compound; symmetry; system; method; frequency at which the normalised accumulated lattice thermal conductivity for 100 nm crystallites reaches 50% [cm^-1]; frequency at which the normalised accumulated lattice thermal conductivity for 100 nm crystallites reaches 90% [cm^-1]
sulvanite copper niobium selenide; P-43m, #215; at 300 K; DFT (r2SCAN); 48; 82
BaLaCuTe3; Pnma; at 300 K; r2SCAN+rVV10; 38; 95
Be2GeSiN4; I-4; at 600 K; DFT (r2SCAN); 186; 525
NaLi2AsO4; Pmn21; at 300 K; DFT (r2SCAN); 83; 269
Y3MoO6; R-3; at 600 K; r2SCAN+U; 84; 201
trigonal Al3Ca3O14SbSi2; P321, #150; at 600 K; DFT (r2SCAN); 195; 778
monoclinic HfS4Ti; P2/m, #10; at 300 K; r2SCAN+rVV10; 59; 166
rhombohedral Cs2I6O18Sn; R-3, #148; at 600 K; DFT (r2SCAN); 32; 180